compound; theory; result
gas-phase H3Si–OH; OrbMol (a learned potential, on PBE0 structures); "energy required to break the Si-O bond 5.238 eV; reaction energy ΔE_r with CF• -2.207 eV"
H2(HO)Si-OSiF3; ωB97M-V (PySCF, def2-TZVPD, basis: def2-QZVPPD); "energy required to break the Si-O bond 6.236 eV; reaction energy with an F atom -0.606 eV"
H2(H3C)Si-OSi(OH)3; CCSD(T) at the basis limit; "energy required to break the Si-O bond 5.948 eV; reaction energy with an F atom -0.763 eV"
gas-phase F3Si–OSiF3; OrbMol (a learned potential, on PBE0 structures); "energy required to break the Si-O bond 6.451 eV; reaction energy with an F atom -0.360 eV"